First-principles data

crystal, system, method, remark, IR band intensity per simulation cell (electric field along the surface normal) [km/mol]
amorphous SiO2 with a surface OH density of 4.1 nm⁻², "band of the C-C stretch of CH bonded to two C and Ru (the lower in wavenumber of 2 such; one mode per cell) at the reacting site before the step O-H* + O-Ru(C5H5)* → (O)2Ru* + CpH (earlier: RuCp2 binds at O-H and loses Cp as CpH), 1.5 nm² per periodic cell", rev-vdW-DF2, "not checked against measurements; one small patch, and a learned potential made the glass", 0.4